Simulation summary

Formula, Symmetry, Case, Functional, Remark, Result
Ta2NbGe2, "P4/mbm, #127", "(100)-oriented surface, slab thickness = 3.4 Å", DFT (PBEsol), -, surface energy 2.5 J/m²
Ca3TaN3, "Cmcm, #63", "(001)-oriented surface, slab thickness = 10.2 Å", hybrid DFT (HSE06), -, calculated band gap 1.1 eV
In4GaB3Sb8, "P3m1, #156", -, DFT-LDA, -, energy of mixing from InBSb2 and InGaSb2 in the P3m1 structure 0.452 meV/atom
Sr3MgHf2Zr2Sb8, C2/m, -, DFT (PBEsol), doubtful, density of states within about 0.4 eV of the Fermi level 0.300 states/eV per atom
orthorhombic SiS2, -, "platinum replacing silicon, 1 of 16 replaced", vdW-DF2, doubtful, calculated widest gap near the Fermi level 1.590 eV
Hg2OCl, "P-1, #2", "gallium replacing mercury (2-fold site), 1 of 16 replaced", r2SCAN+rVV10, -, substitution energy -1.2 eV
Cd3Zn3S2TeSe3, "Pm, #6", -, PET-OMAD-S (machine-learned potential), -, shear modulus (Hill average) 20.60 GPa; Young's modulus (Hill average) 55.10 GPa; highest zone-centre vibration of the computed cell 305.1 cm⁻¹; energy of mixing from Cd3Zn3S2Se4 and Cd3Zn3S2Te4 in the Pm structure -8.398 meV/atom; Poisson's ratio (Hill average) 0.337; longitudinal speed of sound in a polycrystal 3.958 km/s
Tl2Pb2Se3, "C2/m, #12", "(110)-oriented surface, slab thickness = 12.4 Å", DFT (r2SCAN), -, ionization potential 4.7 eV
TaRu3B, "Pm-3m, #221", "neutral boron vacancy, supercell of 35 atoms", DFT (r2SCAN), -, density of states within about 0.4 eV of the Fermi level 0.357 states/eV per atom
NbW2Se6, "Cm, #8", -, GFN1-xTB (tight binding), -, density of states within about 0.4 eV of the Fermi level 0.497 states/eV per atom
ordered Sn0.25Ge0.625Si0.125, "Cm, #8", "neutral silicon vacancy, supercell of 32 atoms", DFT (r2SCAN), -, mean outward shift of the defect site's first shell of neighbours -0.390 Å; largest shift of a host atom 0.581 Å
Zn2In2O5, "R3m, #160", "(11-20)-oriented surface, slab thickness = 6.9 Å", PBEsol+D3, -, calculated smallest direct gap 1.022 eV
MnRu5Al4, "P4/mmm, #123", "(110)-oriented surface, slab thickness = 4.2 Å", DFT (PBEsol), -, work function 4.7 eV
BaNb2O6, "Pbam, #55", "(100)-oriented surface, slab thickness = 12.1 Å", DFT (PBEsol), -, electron affinity 3.7 eV
VPdTe4, "Cm, #8", "2D slab, 1 layer thick", r2SCAN+D3(BJ), -, net magnetic moment 0.2 μB per atom
Mo2VReS8, "Imm2, #44", -, rVV10, -, volume 18 Å³ per atom